RaCuN [P4/mmm] by r²SCAN+rVV10 => average volume per atom 21.3 Å³/atom